gas-phase adduct of HfF₄ with H₂O₂ preceding protonolysis to Hf(OOH)F₃ and HF, singlet / ωB97X-D3(BJ) / r_Hf–F (bond cleaved in the reaction): 1.95 Å / Hf-F MBO (bond broken on reaction): 0.83 / r_H–O (bond cleaved in the reaction): 0.98 Å / H-O MBO (bond broken on reaction): 0.94 / r(Hf–O) for the bond made in the reaction: 2.38 Å / Mayer bond order of the Hf–O bond formed in the reaction: 0.29
transition state for the gas-phase protolysis reaction Hf(CH₃O)₃F + CH₃OH → Hf(CH₃O)₄ + HF, singlet path / ωB97X-D3(BJ) / r_Hf–F (breaking bond): 2.38 Å / MBO(Hf–F) for the breaking bond: 0.31 / r_H–O (breaking bond): 1.32 Å / MBO(H–O) for the breaking bond: 0.31 / Hf-O distance (forming bond): 2.08 Å / Mayer bond order of the forming Hf-O bond: 0.66
gas-phase adduct of Hf(NH₂)F₃ with NH₃ preceding protonolysis to Hf(NH₂)₂F₂ and HF, singlet / ωB97X-D3(BJ) / r_Hf–F (bond cleaved in the reaction): 1.94 Å / Hf-F MBO (bond broken on reaction): 0.92 / r_H–N (bond cleaved in the reaction): 1.02 Å / H-N MBO (bond broken on reaction): 0.97 / r(Hf–N) for the bond made in the reaction: 2.42 Å / Mayer bond order of the Hf–N bond formed in the reaction: 0.32